| formula | case | functional | remark | result |
|---|---|---|---|---|
| a-InGaZnO4 | O atom (bonded to 2 In, 1 Ga and 1 Zn; to 1 In, 1 Ga and 2 Zn without the defect; 2.81 Å from the defect) at interstitial H (charge -1; as H on metal; nearest metals In at 1.9 Å, In at 1.9 Å, Ga at 2.8 Å, Ga at 2.8 Å and Zn at 3.2 Å) | HSE06 on r2SCAN geometries | such values missed their lab check; a learned potential made the glass; usually not the lowest form at this charge; includes a lasting rearrangement of the glass; the sign means little, as η is near 1 | C_Q (e²qQ/h) of ¹⁷O 1.51 MHz |
| a-In2O3 | O atom (bonded to 3 In at 2.05 to 2.09 Å), defect-free, quenched sample 1 | DFT (r2SCAN) | such values missed their lab check; a learned potential made the glass | C_Q (e²qQ/h) of ¹⁷O 5.22 MHz; EFG tensor asymmetry 0.25 |
| a-Ga2O3 | O atom (bonded to 3 Ga at 1.85 to 2.06 Å), defect-free, quenched sample 1 | HSE06 on r2SCAN geometries | such values missed their lab check; a learned potential made the glass | C_Q (e²qQ/h) of ¹⁷O 5.31 MHz |
| In-Ga-Zn oxide (amorphous, 1:1:2 metal atomic ratio) | O atom (bonded to 1 In, 1 Ga and 2 Zn; 3.96 Å from the defect) at interstitial H (charge +1; as a hydroxyl; nearest metals In at 2.5 Å, In at 2.6 Å, Zn at 2.7 Å, In at 2.8 Å and Zn at 2.8 Å) | DFT (r2SCAN) | such values missed their lab check; a learned potential made the glass | C_Q (e²qQ/h) of ¹⁷O 2.65 MHz; EFG tensor asymmetry 0.71 |
| amorphous Ga-Zn-O with Ga:Zn = 1:2 | O atom (bonded to 2 Ga and 2 Zn; 3.55 Å from the defect) at an O vacancy (charge 0; the missing O was bonded to 1 Ga and 3 Zn; nearest metals Zn at 1.5 Å, Ga at 1.7 Å, Zn at 2.0 Å, Zn at 3.1 Å and Zn at 3.2 Å) | LAK on r2SCAN geometries | such values missed their lab check; a learned potential made the glass | C_Q (e²qQ/h) of ¹⁷O 2.34 MHz |
| amorphous In-Ga-O with In:Ga = 2:1 | O atom (bonded to 1 In and 2 Ga at 1.92 to 2.13 Å), defect-free, quenched sample 2 | r2SCAN with semicore states | such values missed their lab check; a learned potential made the glass | C_Q (e²qQ/h) of ¹⁷O -3.50 MHz |
| In-Ga-Zn oxide (amorphous, 5:1:3 metal atomic ratio) | O atom (bonded to 2 In and 2 Zn; 3.07 Å from the defect) at an O vacancy holding one H (charge +1; as H on metal; the missing O was bonded to 3 In and 1 Zn; nearest metals Zn at 1.6 Å, In at 2.1 Å, In at 2.6 Å, Zn at 3.0 Å and In at 3.0 Å) | HSE06 on r2SCAN geometries | such values missed their lab check; a learned potential made the glass | C_Q (e²qQ/h) of ¹⁷O -2.66 MHz |
| In-Ga-Zn oxide (amorphous, 4:1:1 metal atomic ratio) | O atom (bonded to 2 In and 2 Ga; 3.64 Å from the defect) at an O vacancy (charge +2; the missing O was bonded to 3 In and 1 Zn; nearest metals In at 2.4 Å, In at 2.4 Å, In at 2.5 Å, Zn at 2.5 Å and Zn at 3.2 Å) | DFT (r2SCAN) | such values missed their lab check; a learned potential made the glass | C_Q (e²qQ/h) of ¹⁷O 3.67 MHz; EFG tensor asymmetry 0.19 |
| In-Ga-Zn oxide (amorphous, 2:1:2 metal atomic ratio) | O atom (bonded to 1 In, 1 Ga and 1 Zn at 1.85 to 2.17 Å), defect-free, quenched sample 3 | LAK on r2SCAN geometries | such values missed their lab check; a learned potential made the glass | C_Q (e²qQ/h) of ¹⁷O 4.33 MHz |
| amorphous In-Zn-O with In:Zn = 1:1 | O atom (bonded to 3 In and 1 Zn at 2.05 to 2.42 Å), defect-free, quenched sample 3 | HSE06 on r2SCAN geometries | such values missed their lab check; a learned potential made the glass | C_Q (e²qQ/h) of ¹⁷O 4.18 MHz |
| In-Ga-Zn oxide (amorphous, 2:2:1 metal atomic ratio) | O atom (bonded to 1 In and 2 Ga; 3.15 Å from the defect) at interstitial H (charge -1; as a hydroxyl; nearest metals Zn at 2.3 Å, Ga at 2.4 Å, Ga at 2.4 Å, In at 2.8 Å and In at 2.9 Å) | DFT (r2SCAN) | such values missed their lab check; a learned potential made the glass; it may ionize in a larger cell; metals trap two of the electrons, and in HSE06 such forms are almost never as stable as charge +1 | C_Q (e²qQ/h) of ¹⁷O 5.48 MHz; EFG tensor asymmetry 0.23 |
| amorphous In-Zn-O with In:Zn = 1:3 | O atom (bonded to 1 In and 3 Zn; 2.88 Å from the defect) at interstitial H (charge -1; as H on metal; nearest metals Zn at 1.6 Å, Zn at 1.7 Å, Zn at 2.6 Å, Zn at 2.6 Å and Zn at 2.8 Å) | LAK on r2SCAN geometries | such values missed their lab check; a learned potential made the glass; usually not the lowest form at this charge; includes a lasting rearrangement of the glass | C_Q (e²qQ/h) of ¹⁷O 1.23 MHz |
| In-Ga-Zn oxide (amorphous, 3:1:2 metal atomic ratio) | O atom (bonded to 1 In, 1 Ga and 1 Zn at 1.87 to 2.09 Å), defect-free, quenched sample 1 | LAK on r2SCAN geometries | such values missed their lab check; a learned potential made the glass | C_Q (e²qQ/h) of ¹⁷O 5.83 MHz |
| In-Ga-Zn oxide (amorphous, 2:1:1 metal atomic ratio) | O atom (bonded to 4 In; 3.02 Å from the defect) at interstitial H (charge +1; as a hydroxyl; nearest metals In at 2.6 Å, Ga at 2.6 Å, In at 2.6 Å, Ga at 2.6 Å and In at 2.9 Å) | LAK on r2SCAN geometries | such values missed their lab check; a learned potential made the glass; includes a lasting rearrangement of the glass | C_Q (e²qQ/h) of ¹⁷O -2.47 MHz |
| In-Ga-Zn oxide (amorphous, 2:3:1 metal atomic ratio) | O atom (bonded to 2 In and 1 Zn; to 2 In, 1 Ga and 1 Zn without the defect; 2.61 Å from the defect) at an O vacancy holding one H (charge -1; as H on metal; the missing O was bonded to 2 In, 1 Ga and 1 Zn; nearest metals In at 1.5 Å, In at 1.8 Å, In at 2.6 Å, In at 2.8 Å and Ga at 3.4 Å) | LAK on r2SCAN geometries | such values missed their lab check; a learned potential made the glass; metals trap two of the electrons, and in HSE06 such forms are almost never as stable as charge +1 | C_Q (e²qQ/h) of ¹⁷O 4.25 MHz |
| In-Ga-Zn oxide (amorphous, 1:2:1 metal atomic ratio) | O atom (bonded to 3 In and 1 Zn; 2.92 Å from the defect) at an O vacancy holding one H (charge -1; as H on metal; the missing O was bonded to 1 In, 2 Ga and 1 Zn; nearest metals Ga at 1.8 Å, In at 2.0 Å, In at 2.2 Å, Zn at 2.5 Å and In at 3.2 Å) | DFT (r2SCAN) | such values missed their lab check; a learned potential made the glass; the structure isn't a minimum in HSE06; metals trap two of the electrons, and in HSE06 such forms are almost never as stable as charge +1 | C_Q (e²qQ/h) of ¹⁷O -3.49 MHz; EFG tensor asymmetry 0.62 |